Computed values

gaseous NiF(OH), name: fluoro(hydroxo)nickel by ωB97M-V//ωB97X-D3(BJ) → change in the cation's energy on relaxing from the neutral's geometry -0.13 eV, change in the anion's energy on relaxing from the neutral's geometry -0.21 eV
gaseous LaMe, name: methyllanthanum by ωB97M-V//ωB97X-D3(BJ) (remark: not a one-electron transition, so may not be a spectrum's first strong band) → change in the cation's energy on relaxing from the neutral's geometry -0.01 eV
gaseous IMe, name: 1,3-dimethylimidazol-2-ylidene by ωB97M-V//ωB97X-D3(BJ) → change in the cation's energy on relaxing from the neutral's geometry -0.44 eV
gaseous AlH(iBu), name: hydrido(isobutyl)aluminium by ωB97M-V//ωB97X-D3(BJ) → change in the cation's energy on relaxing from the neutral's geometry -1.02 eV, change in the anion's energy on relaxing from the neutral's geometry -0.38 eV
gaseous SnMe(OH)2, name: dihydroxo(methyl)tin by ωB97M-V//ωB97X-D3(BJ) → change in the cation's energy on relaxing from the neutral's geometry -1.05 eV, change in the anion's energy on relaxing from the neutral's geometry -0.60 eV
gaseous ReBr, name: rhenium monobromide by ωB97M-V//ωB97X-D3(BJ) (remark: a ground state's spin is unsure) → change in the cation's energy on relaxing from the neutral's geometry -0.26 eV, change in the anion's energy on relaxing from the neutral's geometry -0.05 eV
gaseous AlCl(NH3), name: amminechloroaluminium by ωB97M-V//ωB97X-D3(BJ) → change in the cation's energy on relaxing from the neutral's geometry -0.46 eV
gaseous SiH3(OSiMe3), name: (trimethylsiloxy)silane by ωB97M-V//ωB97X-D3(BJ) → change in the cation's energy on relaxing from the neutral's geometry -0.83 eV
gaseous CH2CN, name: cyanomethyl radical by ωB97M-V//ωB97X-D3(BJ) → change in the cation's energy on relaxing from the neutral's geometry -0.01 eV, change in the anion's energy on relaxing from the neutral's geometry -0.02 eV
gaseous AlOCl, name: chlorooxoaluminium by ωB97M-V//ωB97X-D3(BJ) → change in the cation's energy on relaxing from the neutral's geometry -0.26 eV, change in the anion's energy on relaxing from the neutral's geometry -0.66 eV
gaseous AlF3, name: aluminium trifluoride by ωB97M-V//ωB97X-D3(BJ) → change in the cation's energy on relaxing from the neutral's geometry -0.66 eV, change in the anion's energy on relaxing from the neutral's geometry -0.67 eV
gaseous Si(SiH3)Cl3, name: trichloro(silyl)silane by ωB97M-V//ωB97X-D3(BJ) → change in the cation's energy on relaxing from the neutral's geometry -0.84 eV
gaseous HfCp(NH2)3, name: triamido(cyclopentadienyl)hafnium by ωB97M-V//ωB97X-D3(BJ) → change in the cation's energy on relaxing from the neutral's geometry -0.70 eV
gaseous SiMe2(NMe2)2, name: bis(dimethylamino)dimethylsilane by ωB97M-V//ωB97X-D3(BJ) → change in the cation's energy on relaxing from the neutral's geometry -0.64 eV
gaseous IrO2H2, name: dihydridodioxoiridium by ωB97M-V//ωB97X-D3(BJ) → change in the cation's energy on relaxing from the neutral's geometry -0.43 eV
gaseous AlMe2(nBu), name: butyldimethylaluminium by ωB97M-V//ωB97X-D3(BJ) → change in the cation's energy on relaxing from the neutral's geometry -0.87 eV